Computed values

the gas-phase reaction AlH(CH3)2 → Al(CH3) + CH4 was studied in optB88-vdW//PBE0-D3(BJ) (remark: not checked against measurements), where its ΔH_rxn at 298 K equals 97.3 kJ mol⁻¹.
Within LDA on rescaled PBEsol geometries, the B step edge (close-packed, triangular microfacet) on the (111) face of copper (space group Fm-3m, #225) (obtained from the unreconstructed stepped (775) surface with single-layer steps and 13.8 Å terraces) (remark: such dipoles came out smaller than the few measured ones) is found to have a step-induced dipole moment μ per edge repeat (μ > 0 lowers the work function) of 0.131 D.
Within ωB97M-V//ωB97X-D3(BJ), the gas-phase dissociation Nb(NH2) → Nb + NH2 (remark: not checked against measurements) is found to have a bond dissociation energy at 0 K of 3.84 eV.
Nickel substituting for molybdenum in trimolybdenum silicide (space group Pm-3n, #223) was studied in r²SCAN + defect scattering theory (remark: not checked against measurements), where its dρ_0/dc (c → 0) equals 25.4 μΩ cm per at.%.
Within r²SCAN+rVV10 on rescaled rev-vdW-DF2 geometries, Zn_Ni in NiSi2(111) (Si-terminated, site depth 3.8 Å) (remark: the same calculation in rev-vdW-DF2 missed its lab check on pure metals) is found to have an energy to replace one nickel atom with zinc, using solid zinc and ferromagnetic solid nickel as reservoirs of 3.38 eV.
an O vacancy with 2 N replacing 2 neighboring O near the a-SiO2/a-InGaZnO4 interface (model 2) (0.5 Å deep in a-InGaZnO4, measured from interface 2) was studied in hybrid DFT (HSE06) (remark: one site in one model; a metastable level; the glass itself may hold the carrier; the defect moves or rebonds away from this site; includes a wider rearrangement of the stack; an unsure charge correction; this method missed its lab check), where its thermodynamic transition level ε(+4/+3) relative to the valence band maximum of amorphous InGaZnO4 equals 2.38 eV.
Within ωB97M-V//ωB97X-D3(BJ), the appearance of H⁺ from gaseous CH2Cl under electron impact (co-products: CHCl + 2 e⁻) (remark: not checked against measurements; a ground state's spin is unsure) is found to have a thermodynamic energy threshold E_thr at 0 K of 17.75 eV.
Within r²SCAN on HSE06 geometries, substitutional magnesium in diamond (carbon) (charge 0, spin 1, about C3v symmetry, nucleus: C with 4 C at 1.49 to 1.56 Å, 1.49 Å from the atom with the most spin, mean of 6 alike) is found to have a site spin magnetisation (Voronoi-cell integration) of 0.007 electrons.
the breakup of the free negative ion MgCl(OH)⁻ into Mg(OH) and Cl⁻ fragments was studied in ωB97M-V//ωB97X-D3(BJ) (remark: not checked against measurements), where its dissociation energy at 0 K equals 1.85 eV.
Within DD-PBE0 on HSE06 geometries, aluminum substituting for zirconium in hafnium zirconate (space group Pc, #7) (polar orthorhombic phase, Hf and Zr in alternate (001) planes, charge +1, spin 1, about C1 symmetry, nucleus: Zr with 7 O at 2.00 to 2.51 Å, 2.51 Å from the atom with the most spin) (remark: a lower, rearranged state exists; the isotropic part lacks core polarization) is found to have a ⁹¹Zr anisotropic hyperfine coupling constant b (A∥ = a + 2b) of -0.14 MHz.
Cl on O's site in amorphous In-Ga-Zn oxide (In:Ga:Zn = 2:3:1) (mean over sites) was studied in HSE06 (relaxed in HSE06) (remark: a learned potential made the glass; not checked against measurements; some of its traps are shallow in r2SCAN, and may ionise in a larger cell), where its (+1/−1) level's depth below the conduction band minimum equals -0.46 eV.
Within DFT (r2SCAN), polar orthorhombic (Pca21) ZrO2 with Y on 6.25% of the cation sites and compensating vacancies on 1.56% of the O sites ((001) layer under equibiaxial strain of +2%, one Zr30Y2O63 special quasi-random cell, domain-wall-free switching through Pbcm with oxygen displaced across the cation layers) (remark: the same calculation in r2SCAN+rVV10 missed its lab check; real films switch at far lower fields) is found to have an intrinsic E_c from the steepest slope of the path (forward) of 15.7 MV/cm and an intrinsic E_c from the steepest slope of the path (backward) of 15.1 MV/cm.